HgMgSe2 (R3m, #160) by DFT-r2SCAN (remark: without LO-TO splitting) => top zone-centre optical mode 271 cm⁻¹